MoRh (space group Pmma); HSEsol; volume per atom 14.0 A^3/atom
PbCd3SeTe3 (space group Pmm2), -0.5% biaxial strain in the (001) plane; DFT-HSE06; first-shell Se bond distance (max.) 2.929 Å; strain along the (001) plane normal 0.691 %